S7SeSi2W2 (No. 7) by an optimally tuned hybrid (PBE-based) → SR exact-exchange weight from optimal tuning 6.3 %, WF spread Ω for the orbital used to tune the hybrid 4.27 Å²
Be2CaMg2Mo2N6 (No. 164) by r2SCAN → compression modulus 231 GPa
GaS15Se3TaW8 (No. 164) by r2SCAN+rVV10 → ⟨γ⟩_Wulff 0.35 J/m2, relative area of the most exposed facet family in the Wulff construction 78 %, equilibrium morphology flatness 9.21, elongation of the Wulff polyhedron 1
BiLi3O4 (No. 136) by r2SCAN+rVV10 → atomic volume 9.9 Å3/atom
c-BN, carbon-on-nitrogen substitution by the study of a defect (r2SCAN+rVV10, against HSE06's band edges, with one trapped carrier's self-interaction removed) → energy of formation of the defect with the Fermi energy at the gap centre, in the growth limit that favours it 0.69 eV
F6NiPb2 (No. 147) by r2SCAN+U+rVV10 → atomic volume 13.2 Å3/atom
C2GeN2Ti5 (No. 166) by r2SCAN → ⟨γ⟩_Wulff 1.52 J/m2, relative area of the most exposed facet family in the Wulff construction 97 %, equilibrium morphology flatness 1, elongation of the Wulff polyhedron 1.09, degree of sphericity of the equilibrium crystal habit 0.82, energy of formation for a particle 5 nanometres in size -1.170 eV/atom
ramsdellite MnO2 (No. 62), (001) surface, on: anion by r2SCAN+U → E_ads(H) on an anion -2.19 eV
C2N2NaW3 (No. 194), (0001) surface, slab: large by learned potential, on a structure that it relaxed and DFT didn't → O adsorption energy from a machine-learned potential (geometry optimized with that potential, not DFT) 0.82 eV
In2Se (No. 194) by r2SCAN+rVV10 → net magnetization 0.00 μB/atom
BaLa3Sb3 (No. 161), (10-10) surface by r2SCAN → surface energy per unit area 0.69 J/m2
BiNNd4OSn (No. 31), (010) surface by r2SCAN (remark: on (010), N next to Nd, H to N) → energy of dissociatively adsorbed NH3 with adjacent fragments, using the r²SCAN functional -1.58 eV
MgZnMo3O8 (P63mc) by r2SCAN → D_calc 5.91 g/cm³, cohesive energy 5.53 eV/atom
Al2CdHf9N6Pb (No. 156) by PBEsol → net magnetization 0.00 μB/atom
AlAs2KLiRb (No. 12), (001) surface by r2SCAN+rVV10 → electron affinity Eea calculated with a semilocal XC functional -0.39 eV, VBM depth below vacuum (semi-local functional) 1.82 eV
As2Cu2Zr (No. 164) by r2SCAN+rVV10 → net magnetization 0.00 μB/atom